Calculated properties

a (100)-oriented Cu2Sb-type manganese aluminum germanide surface (P4/nmm) (7.7 Å thick film) was studied in LDA, where its DOS near E_F (about ±0.2 eV) equals 0.607 states/eV per atom, its DOS spin polarization near E_F equals -10.14 % and its max. atomic spin moment m_s equals 3.075 μB.
a (110)-oriented CoNiGeSi surface (Pmm2) (4.4 Å thick film) was studied in r2SCAN, where its DOS near E_F (about ±0.2 eV) equals 0.763 states/eV per atom.
Li2CuGe (F-43m) was studied in rSCAN, where its DOS near E_F (about ±0.2 eV) equals 0.257 states/eV per atom and its mean magnitude of the group velocity on the Fermi surface equals 9.466 10⁵ m/s.
Within PBEsol, NbS2 (P63mc) is found to have a DOS near E_F (about ±0.2 eV) of 0.556 states/eV per atom.
Within PBE, Lu (P63/mmc) is found to have a DOS near E_F (about ±0.2 eV) of 1.627 states/eV per atom and a mean magnitude of the group velocity on the Fermi surface of 3.069 10⁵ m/s.
a (110)-oriented NaCl-type cadmium(II) selenide surface (8.0 Å thick film) was studied in PBEsol, where its DOS near E_F (about ±0.2 eV) equals 0.077 states/eV per atom.
a (11-20)-oriented LiMoC2 surface (R-3m) (7.7 Å thick film) was studied in r2SCAN, where its DOS near E_F (about ±0.2 eV) equals 0.210 states/eV per atom.
The (110) surface of RuCuAl2 (Cmme) (8.6 Å film) was studied in PBEsol, where its DOS near E_F (about ±0.2 eV) equals 0.510 states/eV per atom.
Within PBEsol, a (110)-oriented HfZrNbN3 surface (I4mm) (6.7 Å thick film) is found to have a DOS near E_F (about ±0.2 eV) of 0.455 states/eV per atom.
a (001)-oriented elemental potassium surface (Im-3m) (15.6 Å thick film) was studied in r²SCAN+rVV10 (remark: doubtful: the k-mesh, or the interpolation on it, may be too coarse), where its DOS near E_F (about ±0.2 eV) equals 0.909 states/eV per atom.
Within r2SCAN, a (0001) film of Zr3Al (about 10 Å thick) is found to have a DOS near E_F (about ±0.2 eV) of 1.438 states/eV per atom.
HfTaSe2Te2 (Pm) was studied in LDA, where its DOS near E_F (about ±0.2 eV) equals 0.461 states/eV per atom.
BaRu2P2 (I4/mmm) was studied in PBE, where its DOS near E_F (about ±0.2 eV) equals 0.325 states/eV per atom.
PdAu (R-3m) was studied in r2SCAN (remark: doubtful), where its DOS near E_F (about ±0.2 eV) equals 0.566 states/eV per atom.
Within PBE, a (110)-oriented VRuSi surface (F-43m) (4.0 Å thick film) is found to have a DOS near E_F (about ±0.2 eV) of 1.417 states/eV per atom.
A (010) film of TiGeSi (about 8 Å thick (on the ordered crystal's own axes)) was studied in MS2, where its DOS near E_F (about ±0.2 eV) equals 0.505 states/eV per atom.
Within PBE, a (10-10)-oriented PdNi2 surface (P-3m1) (11.4 Å thick film) is found to have a DOS near E_F (about ±0.2 eV) of 1.655 states/eV per atom, a DOS spin polarization near E_F of -76.81 % and a max. atomic spin moment m_s of 0.836 μB.
A 2D sheet of orthorhombic argentic fluoride (2 layers thick) was studied in PBE+D3(BJ), where its DOS near E_F (about ±0.2 eV) equals 0.634 states/eV per atom.
a (100)-oriented NbNiAl2 surface (I-4m2) (5.7 Å thick film) was studied in LDA, where its DOS near E_F (about ±0.2 eV) equals 0.774 states/eV per atom.
Within PBE+D3(BJ), HfSTe (P3m1) is found to have a DOS near E_F (about ±0.2 eV) of 0.222 states/eV per atom and a mean magnitude of the group velocity on the Fermi surface of 3.879 10⁵ m/s.
Within PBEsol, a (100) film of BaZn2Sn2 (about 7 Å thick) is found to have a DOS near E_F (about ±0.2 eV) of 0.411 states/eV per atom.
Within r2SCAN, the (010) surface of Ta2W2Mo (Fmm2) (6.8 Å film) (remark: doubtful) is found to have a DOS near E_F (about ±0.2 eV) of 0.904 states/eV per atom.
a (11-20)-oriented L11 CuNi surface (8.7 Å thick film) was studied in PBEsol, where its DOS near E_F (about ±0.2 eV) equals 1.169 states/eV per atom.
Within PBEsol, a (110)-oriented slab of HfRu (approximately 11 Å thick) is found to have a DOS near E_F (about ±0.2 eV) of 0.590 states/eV per atom.